Calculated properties

With HSE, we obtain for FeIrPt6 (100) (I4/mmm) (3.9 Å thick film) (remark: doubtful) a work function of 5.48 eV.